Computed values

[GGA-PBEsol] Ga2Al3NP4 in R3m (remark: doubtful: the gap is so narrow that the bands may be inverted): orientationally averaged effective hole mass (harmonic average) = 0.253 mₑ
[TASK] rutile tin dioxide in P4₂/mnm, -1.5% biaxial strain in the (100) plane: orientationally averaged effective hole mass (harmonic average) = 1.381 mₑ
[MS2] HgPbCs₂Cl₆ in Fm3̄m: orientationally averaged effective hole mass (harmonic average) = 0.485 mₑ
[GGA-PBEsol] HfMg₂GeO₆ in R3, +2.4% uniaxial strain along [0001]: orientationally averaged effective hole mass (harmonic average) = 1.541 mₑ, E_strained − E_unstrained = 3.618 meV atom⁻¹, applied uniaxial stress (σ > 0 for tension) = 4.919 GPa
[AK13] C₂₂H₁₂N₂O₂S in P1̄ (remark: doubtful): orientationally averaged effective hole mass (harmonic average) = 9.280 mₑ
[r2SCAN meta-GGA] Ba3HfTiMnO9 in P3m1 (remark: doubtful): orientationally averaged effective hole mass (harmonic average) = 1.223 mₑ
[SCAN] Al₂InLaO₆ in R32 (remark: doubtful): orientationally averaged effective hole mass (harmonic average) = 1.744 mₑ
[rVV10] C₆H₄N₂Se in P2₁/c, at 6 GPa (remark: doubtful: two programs disagree under rVV10): orientationally averaged effective hole mass (harmonic average) = 3.596 mₑ